Calculated properties

[DFT (r2SCAN)] SrB12H12 (P31c), (10-10) surface, ending in H over half a plane of H, BH and BH, from the bulk band edges: CBM depth below vacuum = 1.7 eV
[r2SCAN+rVV10] LaYRu (I4mm): calculated monolayer band gap = 0.00 eV
[DFT (r2SCAN)] Pt2GaSn (P21/m), (001)-oriented surface, Sn-terminated, with 2 Pt beneath: change in distance of the outermost Sn atoms from the slab midplane on relaxation = -0.05 Å
[r2SCAN with HSE06 band edges] Zn4V2O9 (P21), Si(V), 2a (0.36, 0.19, 0.52): (0/-) charge transition level above the VBM = 0.93 eV, (0/-) charge transition level below the CBM = 3.06 eV
[r2SCAN+U] Ag6CoF12 (P-1): mean atomic volume = 14 A^3/atom
[r2SCAN with HSE06 band edges] BaCu2GeS4 (P3121), Ge(Cu): no-phonon line energy for hole trapping by the defect in charge state 0 = 1.52 eV, structural relaxation energy after a defect of charge 0 captures a hole = 0.46 eV, ⟨ħω⟩ (h⁺ capture, initial q = 0) = 19 meV, lower limit of the Huang-Rhys parameter for hole capture at q = 0 = 23.8, classical barrier for nonradiative hole capture in charge state 0 = 0.61 eV, PL band maximum ħω_max for radiative capture of a VBM hole in charge state 0 = 1.06 eV
[r2SCAN+U] Ta2V0.75Co0.25O6 (P42/mnm), randomly mixed alloy: mean atomic volume = 12 A^3/atom
[r2SCAN+rVV10] InSiSe3 (P-31m), (10-12) surface, ending in Se over Se, InSi, Se and Se: surface formation energy = 0.3 J/m2
[DFT (r2SCAN)] Bi2(SeO3)2(SeO4) (C2/c), (100)-oriented surface, O-terminated, with O and Bi beneath: mean tensile surface stress (τ11 + τ22)/2 = -0.2 N/m
[r2SCAN+rVV10] BaGeSiS4 (P21/m), (110) surface, ending in S over S and BaGe, from the bulk band edges: CBM depth below vacuum = 3.2 eV
[r2SCAN+rVV10 with HSE06 band edges] Zn2TeSe (Cm), Se on Zn's site, site 2a at 0.24 0 0.75: PL FWHM (300 K, hole capture, initial charge -1) = 0.50 eV
[r2SCAN with HSE06 band edges] clinopyroxene MgGeO3 (C2/c), interstitial Ge (remark: further charges may be stable): (4+/2+) charge transition level above the VBM = 1.74 eV, (4+/2+) charge transition level below the CBM = 2.85 eV, (2+/0) charge transition level above the VBM = 3.07 eV, (2+/0) charge transition level below the CBM = 1.52 eV
[DFT (r2SCAN)] WRu3 (P-6m2), isolated Mn solute atom (remark: it replaces W): heat of solution ΔH_sol at the solubility limit = 0.13 eV, ΔV on adding the solute = -3.4 Å³ per solute atom, impurity moment μ_imp = 2.9 μB
[r2SCAN with HSE06 band edges] Y4Zr3O12 (P-1), Y(Zr), Wyckoff site 2i, x = 0.15, y = 0.6, z = 0.33: (0/-) charge transition level above the VBM = 1.00 eV, (0/-) charge transition level below the CBM = 4.83 eV
[hybrid DFT (HSE06)] Cu2Ga2TeS3 (C2), (11-1)-oriented surface, Ga-terminated, with 2 S beneath, from the bulk band edges: CBM depth below vacuum = 4.1 eV
[CCSD(T) embedded in RPA+] GaP, interstitial zinc diffusion, net charge 0 (remark: The program warned of gap_may_close; The region's orbitals weren't clearly set apart from the rest in both structures, so the two regions may not be alike): migration barrier in all three dimensions = 1.13 eV
[hybrid DFT (HSE06)] Cu2MgSnTe4 (I-4), Mg(Cu), Wyck. 2c, x/a = 0, y/b = 0.5, z/c = 0.25: (+/0) charge transition level above the VBM = 0.69 eV, (+/0) charge transition level below the CBM = 0.02 eV
[r2SCAN with HSE06 band edges] TiSn7O16 (Immm), V(Ti): (+/0) charge transition level above the VBM = 1.32 eV, (+/0) charge transition level below the CBM = 2.07 eV, (0/3-) charge transition level above the VBM = 1.86 eV, (0/3-) charge transition level below the CBM = 1.53 eV, (3-/4-) charge transition level above the VBM = 2.24 eV, (3-/4-) charge transition level below the CBM = 1.15 eV
[r2SCAN+rVV10] In4As3P (P-43m), neutral V(As), at the As-rich extreme: ΔEf = 2.8 eV
[r2SCAN+rVV10] LuHI2 (P63/mmc): calculated VBM–CBM gap = 3.2 eV
[r2SCAN with HSE06 band edges] Nb3Sb2Te5 (I-43m), Nb vacancy (remark: further charges may be stable): (-/2-) charge transition level above the VBM = 0.86 eV, (-/2-) charge transition level below the CBM = 0.39 eV
[hybrid DFT (HSE06)] Ba2Mn2Sb2O (P63/mmc), (0001)-oriented surface, BaO-terminated, with Mn beneath, from the bulk band edges: ionization energy = 2.0 eV
[hybrid DFT (HSE06)] CuAu-I ordered InGaAs2 (P-4m2), S(As), modeled as an ordered alloy (remark: shallow levels aren't counted): stable charge state for all Fermi levels in the gap = 1 e
[r2SCAN with HSE06 band edges] Pb(OH)I (Pnma), Pb vacancy, in equilibrium with the phases into which the crystal would decompose: formation energy (charge +2, Fermi level at VBM) = 2.14 eV, formation energy (charge -1, Fermi level at VBM) = 3.86 eV, formation energy (charge -2, Fermi level at VBM) = 4.69 eV